Computed values

Task: estimate the r2SCAN, from the optical spectrum result for BaSrCu₄As₄ [P4mm].
Answer: free-carrier plasma energy 4.43 eV